First-principles data

| Compound | Symmetry | Functional | EFG V_zz (Au) [×10²¹ V/m²] | Quadrupole asymmetry parameter for gold |
|---|---|---|---|---|
| Ca2AuZn4Ga3 | P-4m2 | DFT-r2SCAN | -3.50 | 0.00 |